First-principles data

When Tl3ZrBr6 (P21/c) is calculated with r2SCAN+rVV10, the fully spin-polarised energy range at the top of the valence band is 2.58 eV and the energy of the other spin channel's band edge above the conduction band minimum is 0.24 eV.